Calculated properties

According to r2SCAN+rVV10, InOF(101) [Fddd] with a Li3NbO4(110) [I-43m] overlayer has a work of separation of 1.22 J/m², a shortest distance across of 1.87 Å and an interface dipole of 0.0188 eV.

At the r2SCAN+rVV10 with HSE06 band edges level, the CdTe(110) [F-43m]/CaZnF4(101) [I4_1/a] heterointerface shows a valence offset (film less substrate) of 4.85 eV and a conduction offset (film less substrate) of -1.68 eV.